monoclinic HfO<sub>2</sub> in #14, complex of hafnium-site barium and hafnium-site titanium, charge -2, atom: Ba with 8 O at 2.38 to 3.26 Å, part of the defect by r2SCAN -> QTAIM atomic charge of Ba in the ground state 1.57 e